Simulation summary

tetragonal MgCu$_2$O$_4$ in I4$_1$/amd, tetragonal by DFT (PBE) → volumetric mass density 4.249 g/cm³, mean nearest-neighbor separation 1.869 Å, lattice parameter a 5.470 Å, c-axis length 11.25 Å, d$_{min}$(Cu–any atom) 1.847 Å